formula, space group, theory, result
Sb2Te2Se, R3m, r²SCAN+rVV10, splitting of the top two valence bands 0.45 eV
N3H10PO2S, P-1, r²SCAN+rVV10, formation enthalpy -0.76 eV per atom
NiAs-type NbS, -, DFT-r2SCAN, electronic density of states at the Fermi level N(EF) 0.68 per eV per atom
YNdK2S4, P2/m, r²SCAN+rVV10, electron effective mass 0.60 m_e
Zn6HfY2, P6/mmm, DFT-r2SCAN, log-log slope of magnetic moment versus volume -1.08; incompressibility K 85.4 GPa
IrRh2MnO8, Cmmm, r²SCAN+U, imaginary part of the dielectric constant due to interband transitions at 0.5 eV 21; imaginary part of the dielectric constant due to interband transitions at 0.75 eV 25; imaginary part of the dielectric constant due to interband transitions at 1 eV 14; imaginary part of the dielectric constant due to interband transitions at 1.25 eV 8.5; imaginary part of the dielectric constant due to interband transitions at 1.5 eV 7.9; imaginary part of the dielectric constant due to interband transitions at 2 eV 7.1
PuThRb2Se4, P2/m, r²SCAN+rVV10, formation enthalpy -1.82 eV per atom
P2Se, Cm, r²SCAN+rVV10, ratio of bulk modulus to shear modulus 1.82; longitudinal sound velocity 3.38 km/s; vt 1.91 km/s; mean acoustic wave velocity 2.12 km/s; ΘD 216 K; minimum lattice thermal conductivity 0.47 W m⁻¹ K⁻¹